First-principles data

Crystal; Symmetry; Method; ε_2 at 0.5 eV excluding the intraband (Drude) term; ε_2 at 0.75 eV excluding the intraband (Drude) term; ε_2 at 1 eV excluding the intraband (Drude) term; ε_2 at 1.25 eV excluding the intraband (Drude) term; ε_2 at 1.5 eV excluding the intraband (Drude) term; ε_2 at 2 eV excluding the intraband (Drude) term
NbPt9Cu2; No. 123; DFT (r2SCAN); 100; 70; 52; 41; 43; 37
YSc2Sn; P4/mmm; DFT (r2SCAN); 48; 36; 23; 18; 15; 15